[HSE] distrontium diphosphate (Sr2P2O7) (#2): magnetic moment = 0.00 Bohr magnetons per atom